Calculated properties

Crystal & Symmetry & System & Theory & Remark & Result \\
\hline
Sr$_6$MnN$_5$ & P6$_3$/mcm, no. 193 & T = 600 K & r²SCAN & - & κ$_L$ 1.4 W m-1 K-1; κ$_{lat}$ without phonon-isotope scattering 1.4 W m-1 K-1; lattice thermal conductivity κ$_L$ for 100 nm grains 1.2 W m-1 K-1; phonon thermal diffusivity 0.75 mm²/s; C$_V$ 1.93 MJ/(m³ K); heat-capacity-weighted anharmonic linewidth (% of frequency) 7.7 \\
AlSiP & R3m, no. 160 & T = 600 K & r²SCAN & - & κ$_L$ 35 W m-1 K-1; κ$_{lat}$ without phonon-isotope scattering 35 W m-1 K-1; lattice thermal conductivity κ$_L$ for 100 nm grains 18 W m-1 K-1; phonon thermal diffusivity 18 mm²/s; C$_V$ 1.91 MJ/(m³ K); heat-capacity-weighted anharmonic linewidth (% of frequency) 0.77 \\
Bi2In4S9 & P21/m & at 300 K & r2SCAN+rVV10 & - & κ$_L$ 0.81 W m-1 K-1; κ$_{lat}$ without phonon-isotope scattering 0.82 W m-1 K-1; lattice thermal conductivity κ$_L$ for 100 nm grains 0.74 W m-1 K-1; phonon thermal diffusivity 0.50 mm²/s; C$_V$ 1.63 MJ/(m³ K); heat-capacity-weighted anharmonic linewidth (% of frequency) 4.9 \\
Pr$_2$O$_2$Te & I4/mmm, no. 139 & T = 300 K & r²SCAN & - & a-axis phonon thermal conductivity κ$_{ph}$ 9.3 W m-1 K-1; lattice thermal conductivity κ$_l$ in the b direction 9.3 W m-1 K-1; κ$_{ph}$ ∥ c 3.4 W m-1 K-1 \\
defect chalcopyrite CoGa$_2$S$_4$ & - & T = 600 K & r²SCAN & - & a-axis phonon thermal conductivity κ$_{ph}$ 6.9 W m-1 K-1; lattice thermal conductivity κ$_l$ in the b direction 6.9 W m-1 K-1; κ$_{ph}$ ∥ c 9.0 W m-1 K-1 \\
orthorhombic SmTiO$_3$ & - & T = 300 K & r2SCAN+U & - & a-axis phonon thermal conductivity κ$_{ph}$ 6.4 W m-1 K-1; lattice thermal conductivity κ$_l$ in the b direction 6.0 W m-1 K-1; κ$_{ph}$ ∥ c 6.2 W m-1 K-1 \\
CoRhAsO$_6$ & P$\bar{3}$1c, no. 163 & T = 300 K & r2SCAN+U & - & κ$_L$ 15 W m-1 K-1; κ$_{lat}$ without phonon-isotope scattering 15 W m-1 K-1; lattice thermal conductivity κ$_L$ for 100 nm grains 8.9 W m-1 K-1; phonon thermal diffusivity 5.1 mm²/s; C$_V$ 2.93 MJ/(m³ K); heat-capacity-weighted anharmonic linewidth (% of frequency) 1.1 \\
BaP$_3$ & C2/m, no. 12 & T = 300 K & r2SCAN+rVV10 & - & a-axis phonon thermal conductivity κ$_{ph}$ 2.8 W m-1 K-1; lattice thermal conductivity κ$_l$ in the b direction 2.5 W m-1 K-1; κ$_{ph}$ ∥ c 3.3 W m-1 K-1 \\
NaAuF$_4$ & I4/mcm, no. 140 & T = 300 K & r²SCAN & - & κ$_L$ 1.5 W m-1 K-1; κ$_{lat}$ without phonon-isotope scattering 1.5 W m-1 K-1; lattice thermal conductivity κ$_L$ for 100 nm grains 1.3 W m-1 K-1; phonon thermal diffusivity 0.60 mm²/s; C$_V$ 2.58 MJ/(m³ K); heat-capacity-weighted anharmonic linewidth (% of frequency) 5.3 \\
LiMn(SO$_4$)(OH) & P2$_1$/c, no. 14 & T = 300 K & r2SCAN+U & - & a-axis phonon thermal conductivity κ$_{ph}$ 2.0 W m-1 K-1; lattice thermal conductivity κ$_l$ in the b direction 3.3 W m-1 K-1; κ$_{ph}$ ∥ c 3.0 W m-1 K-1 \\
Cu$_6$TaNbTe$_8$ & P$\bar{4}$m2, no. 115 & T = 600 K & r2SCAN+rVV10 & - & a-axis phonon thermal conductivity κ$_{ph}$ 2.3 W m-1 K-1; lattice thermal conductivity κ$_l$ in the b direction 2.3 W m-1 K-1; κ$_{ph}$ ∥ c 2.4 W m-1 K-1 \\
HgCdSe2 & P-4m2 & at 300 K & r2SCAN+rVV10 & - & a-axis phonon thermal conductivity κ$_{ph}$ 0.80 W m-1 K-1; lattice thermal conductivity κ$_l$ in the b direction 0.80 W m-1 K-1; κ$_{ph}$ ∥ c 0.56 W m-1 K-1 \\
InAlO$_2$ & R$\bar{3}$m, no. 166 & T = 600 K & r²SCAN & These force constants put the top of the spectrum at 704 cm⁻¹, where frozen waves give 798, so the fit is doubtful; metallic, and in good metals electrons carry most of the heat; the lattice part leaves out scattering by electrons, so may be too high & κ$_L$ 15 W m-1 K-1; κ$_{lat}$ without phonon-isotope scattering 15 W m-1 K-1; lattice thermal conductivity κ$_L$ for 100 nm grains 11 W m-1 K-1; phonon thermal diffusivity 4.7 mm²/s; C$_V$ 3.26 MJ/(m³ K); heat-capacity-weighted anharmonic linewidth (% of frequency) 2.4 \\
Ba$_5$V$_3$O$_{12}$Cl & P6$_3$/m, no. 176 & T = 300 K & r²SCAN & - & a-axis phonon thermal conductivity κ$_{ph}$ 1.1 W m-1 K-1; lattice thermal conductivity κ$_l$ in the b direction 1.1 W m-1 K-1; κ$_{ph}$ ∥ c 1.4 W m-1 K-1 \\
BaLu$_2$Te$_4$ & Pnma, no. 62 & T = 600 K & r2SCAN+rVV10 & - & κ$_L$ 0.96 W m-1 K-1; κ$_{lat}$ without phonon-isotope scattering 0.96 W m-1 K-1; lattice thermal conductivity κ$_L$ for 100 nm grains 0.80 W m-1 K-1; phonon thermal diffusivity 0.79 mm²/s; C$_V$ 1.22 MJ/(m³ K); heat-capacity-weighted anharmonic linewidth (% of frequency) 2.7 \\
orthorhombic perovskite NdScO$_3$ & - & T = 300 K & r²SCAN & - & a-axis phonon thermal conductivity κ$_{ph}$ 4.9 W m-1 K-1; lattice thermal conductivity κ$_l$ in the b direction 5.0 W m-1 K-1; κ$_{ph}$ ∥ c 5.6 W m-1 K-1 \\
BaSrSi & Pnma & at 300 K & r²SCAN & - & κ$_L$ 1.2 W m-1 K-1; κ$_{lat}$ without phonon-isotope scattering 1.2 W m-1 K-1; lattice thermal conductivity κ$_L$ for 100 nm grains 0.94 W m-1 K-1; phonon thermal diffusivity 1.1 mm²/s; C$_V$ 1.11 MJ/(m³ K); heat-capacity-weighted anharmonic linewidth (% of frequency) 3.0 \\
Ag$_2$GeO$_3$ & P2$_1$2$_1$2$_1$, no. 19 & T = 300 K & r²SCAN & - & κ$_L$ 1.4 W m-1 K-1; κ$_{lat}$ without phonon-isotope scattering 1.4 W m-1 K-1; lattice thermal conductivity κ$_L$ for 100 nm grains 1.2 W m-1 K-1; phonon thermal diffusivity 0.59 mm²/s; C$_V$ 2.34 MJ/(m³ K); heat-capacity-weighted anharmonic linewidth (% of frequency) 4.2 \\
BaMg$_2$V$_2$O$_8$ & R$\bar{3}$, no. 148 & T = 300 K & r²SCAN & - & κ$_L$ 3.5 W m-1 K-1; κ$_{lat}$ without phonon-isotope scattering 3.5 W m-1 K-1; lattice thermal conductivity κ$_L$ for 100 nm grains 2.8 W m-1 K-1; phonon thermal diffusivity 1.5 mm²/s; C$_V$ 2.38 MJ/(m³ K); heat-capacity-weighted anharmonic linewidth (% of frequency) 2.1 \\
GaCrSnO6 & P42nm & at 300 K & r2SCAN+U & - & a-axis phonon thermal conductivity κ$_{ph}$ 6.0 W m-1 K-1; lattice thermal conductivity κ$_l$ in the b direction 6.0 W m-1 K-1; κ$_{ph}$ ∥ c 6.5 W m-1 K-1 \\
Dy3Au3Sb4 & I-43d & at 300 K & r²SCAN & - & κ$_L$ 1.3 W m-1 K-1; κ$_{lat}$ without phonon-isotope scattering 1.3 W m-1 K-1; lattice thermal conductivity κ$_L$ for 100 nm grains 0.84 W m-1 K-1; phonon thermal diffusivity 0.75 mm²/s; C$_V$ 1.68 MJ/(m³ K); heat-capacity-weighted anharmonic linewidth (% of frequency) 1.6 \\
Er(SeO$_3$)Cl & Pnma, no. 62 & T = 300 K & r²SCAN & - & κ$_L$ 2.3 W m-1 K-1; κ$_{lat}$ without phonon-isotope scattering 2.3 W m-1 K-1; lattice thermal conductivity κ$_L$ for 100 nm grains 1.8 W m-1 K-1; phonon thermal diffusivity 1.3 mm²/s; C$_V$ 1.85 MJ/(m³ K); heat-capacity-weighted anharmonic linewidth (% of frequency) 2.6 \\
Mn$_3$PdO$_8$ & R$\bar{3}$m, no. 166 & T = 600 K & r2SCAN+U+rVV10 & - & κ$_L$ 35 W m-1 K-1; κ$_{lat}$ without phonon-isotope scattering 35 W m-1 K-1; lattice thermal conductivity κ$_L$ for 100 nm grains 22 W m-1 K-1; phonon thermal diffusivity 10 mm²/s; C$_V$ 3.49 MJ/(m³ K); heat-capacity-weighted anharmonic linewidth (% of frequency) 0.78 \\
BiAlIrO$_6$ & P$\bar{3}$1c, no. 163 & T = 600 K & r²SCAN & - & κ$_L$ 2.4 W m-1 K-1; κ$_{lat}$ without phonon-isotope scattering 2.4 W m-1 K-1; lattice thermal conductivity κ$_L$ for 100 nm grains 2.1 W m-1 K-1; phonon thermal diffusivity 0.77 mm²/s; C$_V$ 3.15 MJ/(m³ K); heat-capacity-weighted anharmonic linewidth (% of frequency) 3.4 \\
NaMnCrF$_6$ & P321, no. 150 & T = 300 K & r2SCAN+U & - & a-axis phonon thermal conductivity κ$_{ph}$ 2.3 W m-1 K-1; lattice thermal conductivity κ$_l$ in the b direction 2.3 W m-1 K-1; κ$_{ph}$ ∥ c 1.8 W m-1 K-1 \\
Li$_{16}$Ta$_2$ON$_8$ & R$\bar{3}$, no. 148 & T = 600 K & r²SCAN & - & a-axis phonon thermal conductivity κ$_{ph}$ 2.8 W m-1 K-1; lattice thermal conductivity κ$_l$ in the b direction 2.8 W m-1 K-1; κ$_{ph}$ ∥ c 2.8 W m-1 K-1 \\
Sr$_2$Mn$_3$O$_8$ & C2/m, no. 12 & T = 600 K & r2SCAN+U & - & κ$_L$ 5.6 W m-1 K-1; κ$_{lat}$ without phonon-isotope scattering 5.6 W m-1 K-1; lattice thermal conductivity κ$_L$ for 100 nm grains 4.0 W m-1 K-1; phonon thermal diffusivity 1.8 mm²/s; C$_V$ 3.06 MJ/(m³ K); heat-capacity-weighted anharmonic linewidth (% of frequency) 2.3 \\
BaMn$_2$O$_3$ & Immm, no. 71 & T = 600 K & r2SCAN+U & - & κ$_L$ 2.5 W m-1 K-1; κ$_{lat}$ without phonon-isotope scattering 2.5 W m-1 K-1; lattice thermal conductivity κ$_L$ for 100 nm grains 2.0 W m-1 K-1; phonon thermal diffusivity 0.88 mm²/s; C$_V$ 2.81 MJ/(m³ K); heat-capacity-weighted anharmonic linewidth (% of frequency) 7.8 \\
LaFeN$_2$ & P3$_1$21, no. 152 & T = 300 K & r²SCAN & - & κ$_L$ 8.0 W m-1 K-1; κ$_{lat}$ without phonon-isotope scattering 8.0 W m-1 K-1; lattice thermal conductivity κ$_L$ for 100 nm grains 3.9 W m-1 K-1; phonon thermal diffusivity 3.5 mm²/s; C$_V$ 2.27 MJ/(m³ K); heat-capacity-weighted anharmonic linewidth (% of frequency) 1.3 \\
ilmenite-type ZnTiO$_3$ & - & T = 300 K & r²SCAN & - & κ$_L$ 6.1 W m-1 K-1; κ$_{lat}$ without phonon-isotope scattering 6.2 W m-1 K-1; lattice thermal conductivity κ$_L$ for 100 nm grains 4.2 W m-1 K-1; phonon thermal diffusivity 2.0 mm²/s; C$_V$ 3.08 MJ/(m³ K); heat-capacity-weighted anharmonic linewidth (% of frequency) 3.2 \\
Sn$_2$Te$_5$ & C2/m, no. 12 & T = 300 K & r2SCAN+rVV10 & - & a-axis phonon thermal conductivity κ$_{ph}$ 0.58 W m-1 K-1; lattice thermal conductivity κ$_l$ in the b direction 1.7 W m-1 K-1; κ$_{ph}$ ∥ c 0.59 W m-1 K-1 \\
YCu$_3$S$_3$ & R$\bar{3}$, no. 148 & T = 300 K & r²SCAN & - & a-axis phonon thermal conductivity κ$_{ph}$ 1.3 W m-1 K-1; lattice thermal conductivity κ$_l$ in the b direction 1.3 W m-1 K-1; κ$_{ph}$ ∥ c 1.1 W m-1 K-1 \\